- Mo(CO)5* on a-HfO2 (6.7 OH/nm², formed via Mo(CO)6 → Mo(CO)5* + CO), reaction Mo(CO)5* + H2 → Mo(CO)4(H2)* + CO, 1.19 nm² cell, gas at 10 Pa: transition-state theory on r2SCAN+rVV10 (remark: not checked against measurements; one patch of a glass that a learned potential made; the ligand could probably leave far faster unaided) log10 of the site-normalized net reaction rate in s⁻¹ at 150 °C, with competing channels neglected -6.8, log10 of the site-normalized net reaction rate in s⁻¹ at 250 °C, with competing channels neglected -4.3, log10 of the site-normalized net reaction rate in s⁻¹ at 350 °C, with competing channels neglected -2.5, log10 of the site-normalized net reaction rate in s⁻¹ at 450 °C, with competing channels neglected -1.3
- pristine TiN(100), reaction MoCl5 → MoCl4* + Cl* at a full inhibitor layer of butanoic acid (bound by nPrCOOH → C4H7O2* + ½ H2; 5.6 per nm²), 1.78 nm² cell, gas at 10 Pa: transition-state theory on optB88-vdW//r2SCAN+rVV10 (remark: not checked against measurements; a product has no bond to the surface, and might desorb; an unconfirmed saddle; each molecule is taken to wait as the bound ion; the adsorbed precursor is ionized, so this holds only at about one per cell; the product can fall back, so it assumes a further step that takes 1 s; with estimated vibrations) log10 of the site-normalized net reaction rate in s⁻¹ at 250 °C, with competing channels neglected -20.6, log10 of the site-normalized net reaction rate in s⁻¹ at 400 °C, with competing channels neglected -18.2, log10 of the site-normalized net reaction rate in s⁻¹ at 550 °C, with competing channels neglected -17.6
- a-Al2O3 with 7.2 F/nm², reaction HfCl4 → HfCl3* + Cl* at a full inhibitor layer of aniline (bound by aniline → aniline*; 0.9 per nm²), 1.11 nm² cell, gas at 10 Pa: transition-state theory on ωB97M-V//r2SCAN+rVV10 (remark: not checked against measurements; in the adsorbed product the ligand only bridges to the surface; one patch of a glass that a learned potential made; the product can fall back, so it assumes a further step that takes 1 s; the slab has a lower form; with estimated vibrations) log10 of the site-normalized net reaction rate in s⁻¹ at 150 °C, with competing channels neglected -0.9, log10 of the site-normalized net reaction rate in s⁻¹ at 250 °C, with competing channels neglected -1.0, log10 of the site-normalized net reaction rate in s⁻¹ at 350 °C, with competing channels neglected -2.7
- pristine Cu(111), reaction Ru(EtCp)2 → C14H17Ru* + H* (by C-H scission; Ru(EtCp)2 = bis(ethylcyclopentadienyl)ruthenium) at a full inhibitor layer of isopropanol (bound by iPrOH → C3H7O* + ½ H2; 3.4 per nm²), 1.48 nm² cell, gas at 10 Pa: transition-state theory on r2SCAN+rVV10 (remark: not checked against measurements; assumes that the H is carried off; the inhibitors move aside, over an unknown barrier; with estimated vibrations) log10 of the site-normalized net reaction rate in s⁻¹ at 150 °C, with competing channels neglected -14.7, log10 of the site-normalized net reaction rate in s⁻¹ at 250 °C, with competing channels neglected -12.0, log10 of the site-normalized net reaction rate in s⁻¹ at 350 °C, with competing channels neglected -10.1
- OH-terminated amorphous SiO2 (4.1 OH nm⁻²), reaction C7H5O2* + H* → PhCOOH at a full inhibitor layer of benzoic acid (bound by PhCOOH + OH* → C7H5O2* + H2O; 3.4 per nm²), 1.45 nm² cell: transition-state theory on ωB97M-V//r2SCAN+rVV10 (remark: r2SCAN+rVV10 missed its lab check on layers' densities and losses; an unconfirmed saddle; one patch of a glass that a learned potential made; the loss may only thin the layer; the slab has a lower form; with estimated vibrations) log10 of the site-normalized net reaction rate in s⁻¹ at 150 °C, with competing channels neglected -2.0, log10 of the site-normalized net reaction rate in s⁻¹ at 250 °C, with competing channels neglected 2.0, log10 of the site-normalized net reaction rate in s⁻¹ at 350 °C, with competing channels neglected 4.6, log10 of the site-normalized net reaction rate in s⁻¹ at 450 °C, with competing channels neglected 6.5
- pristine W(110), reaction [C6H5N]H* + Al(iBu)3 → [C6H5N]Al(iBu)2* + isobutane (Al(iBu)3 = triisobutylaluminium) at a full inhibitor layer of aniline (bound by aniline → C6H6N* + ½ H2; 2.7 per nm²), 1.48 nm² cell, gas at 10 Pa: transition-state theory on optB88-vdW//r2SCAN+rVV10 (remark: not checked against measurements; with estimated vibrations) log10 of the site-normalized net reaction rate in s⁻¹ at 150 °C, with competing channels neglected -0.7, log10 of the site-normalized net reaction rate in s⁻¹ at 250 °C, with competing channels neglected 1.1, log10 of the site-normalized net reaction rate in s⁻¹ at 350 °C, with competing channels neglected 0.4
- hydroxylated (0001) surface of hexagonal La2O3 with 10.0 OH groups per nm², reaction MoCl5 → MoCl4* + Cl* at a full inhibitor layer of aniline (bound by aniline + OH* → C6H6N* + H2O; 3.3 per nm²), less one molecule per cell,, 1.20 nm² cell, gas at 10 Pa: transition-state theory on optB88-vdW//r2SCAN+rVV10 (remark: not checked against measurements; a product has no bond to the surface, and might desorb; a surface atom is drawn up, over an unknown barrier; from a constrained structure, not a true saddle; other bonds change too; the adsorbed precursor is ionized, so this holds only at about one per cell; the slab has a lower form; the surface has many forms, and lower ones may exist; with estimated vibrations) log10 of the site-normalized net reaction rate in s⁻¹ at 250 °C, with competing channels neglected 4.1, log10 of the site-normalized net reaction rate in s⁻¹ at 400 °C, with competing channels neglected 4.1, log10 of the site-normalized net reaction rate in s⁻¹ at 550 °C, with competing channels neglected 4.0
- pristine Ru(0001), reaction Hf(MeCp)2Me(OMe) → C14H19HfO* + H* (by C-H scission; Hf(MeCp)2Me(OMe) = methoxo(methyl)bis(methylcyclopentadienyl)hafnium), 1.01 nm² cell, gas at 10 Pa: transition-state theory on optB88-vdW//r2SCAN+rVV10 (remark: r2SCAN+rVV10 missed its lab check on sticking probabilities; crowded by its periodic images; other bonds change too; the adsorbed molecule has a nearly broken bond) log10 of the site-normalized net reaction rate in s⁻¹ at 150 °C, with competing channels neglected 4.1, log10 of the site-normalized net reaction rate in s⁻¹ at 250 °C, with competing channels neglected 4.1, log10 of the site-normalized net reaction rate in s⁻¹ at 350 °C, with competing channels neglected 4.0, log10 of the site-normalized net reaction rate in s⁻¹ at 450 °C, with competing channels neglected 4.0
- amorphous Ta2O5 with 4.7 OH per nm², reaction O-H* + MoCl5 → O-MoCl4* + HCl at a full inhibitor layer of trimethoxy(propyl)silane (bound by Si(nPr)(OMe)3 + H* → SiC5H13O2* + CH4O; 1.6 per nm²), less one molecule per cell,, 1.27 nm² cell, gas at 10 Pa: transition-state theory on rev-vdW-DF2//r2SCAN+rVV10 (remark: not checked against measurements; one patch of a glass that a learned potential made; the slab has a lower form; with estimated vibrations) log10 of the site-normalized net reaction rate in s⁻¹ at 250 °C, with competing channels neglected 4.1, log10 of the site-normalized net reaction rate in s⁻¹ at 400 °C, with competing channels neglected 4.1, log10 of the site-normalized net reaction rate in s⁻¹ at 550 °C, with competing channels neglected 3.8
- pristine Mo(110), reaction MoCl5 → MoCl4* + Cl* at a full inhibitor layer of 1,3-diisopropylimidazol-2-ylidene (bound by IiPr → C9H15N2* + ½ H2; 2.0 per nm²), 1.54 nm² cell, gas at 10 Pa: transition-state theory on rev-vdW-DF2//r2SCAN+rVV10 (remark: not checked against measurements; each molecule is taken to wait as the bound ion; from a constrained structure, not a true saddle; the adsorbed precursor is ionized, so this holds only at about one per cell; the product can fall back, so it assumes a further step that takes 1 s; the reference layer relaxed to a lower form; with estimated vibrations) log10 of the site-normalized net reaction rate in s⁻¹ at 250 °C, with competing channels neglected -2.2, log10 of the site-normalized net reaction rate in s⁻¹ at 400 °C, with competing channels neglected -2.0, log10 of the site-normalized net reaction rate in s⁻¹ at 550 °C, with competing channels neglected -2.4
- a-Si2N2O (NH2: 1.7 nm⁻², OH: 3.4 nm⁻², NH: 3.4 nm⁻²), reaction O-H* + RuCp2 → O-Ru(C5H5)* + CpH (RuCp2 = bis(cyclopentadienyl)ruthenium), 1.18 nm² cell, gas at 10 Pa: transition-state theory on optB88-vdW//r2SCAN+rVV10 (remark: r2SCAN+rVV10 missed its lab check on sticking probabilities; its edge-sharing tetrahedra may be unusually reactive; one patch of a glass that a learned potential made; the product can fall back, so it assumes a further step that takes 1 s; the slab has a lower form) log10 of the site-normalized net reaction rate in s⁻¹ at 150 °C, with competing channels neglected -18.1, log10 of the site-normalized net reaction rate in s⁻¹ at 250 °C, with competing channels neglected -13.7, log10 of the site-normalized net reaction rate in s⁻¹ at 350 °C, with competing channels neglected -10.8, log10 of the site-normalized net reaction rate in s⁻¹ at 450 °C, with competing channels neglected -8.9
- bare TiSi2 (C54) (001), reaction Hf(NMe2)4 → C8H23HfN4* + H* (by C-H scission; Hf(NMe2)4 = tetrakis(dimethylamido)hafnium) at a full inhibitor layer of trimethoxy(propyl)silane (bound by Si(nPr)(OMe)3 → SiC5H13O2* + CH3O*; 1.3 per nm²), 1.57 nm² cell, gas at 10 Pa: transition-state theory on r2SCAN+rVV10 (remark: not checked against measurements; an unconfirmed saddle; assumes that the H is carried off; the slab has a lower form; with estimated vibrations) log10 of the site-normalized net reaction rate in s⁻¹ at 150 °C, with competing channels neglected -7.7, log10 of the site-normalized net reaction rate in s⁻¹ at 250 °C, with competing channels neglected -7.6, log10 of the site-normalized net reaction rate in s⁻¹ at 350 °C, with competing channels neglected -7.6
- 4H-SiC(0001) slab with every top-layer silicon atom terminated by one hydrogen atom, reaction Si-H* + HfCp(NMe2)3 → Si-Hf(C5H5)(NMe2)2* + HNMe2 (HfCp(NMe2)3 = (cyclopentadienyl)tris(dimethylamido)hafnium), 0.98 nm² cell, gas at 10 Pa: transition-state theory on optB88-vdW//r2SCAN+rVV10 (remark: r2SCAN+rVV10 missed its lab check on sticking probabilities; from a constrained structure, not a true saddle; on the hexagonally stacked one of this polytype's two terraces; with estimated vibrations) log10 of the site-normalized net reaction rate in s⁻¹ at 150 °C, with competing channels neglected -16.7, log10 of the site-normalized net reaction rate in s⁻¹ at 250 °C, with competing channels neglected -14.4, log10 of the site-normalized net reaction rate in s⁻¹ at 350 °C, with competing channels neglected -12.7, log10 of the site-normalized net reaction rate in s⁻¹ at 450 °C, with competing channels neglected -11.5